When Ta2MoN3 (space group P3) is calculated with MACE-MPA-0 (machine-learned potential), the V/N is 11.1 Å³/atom.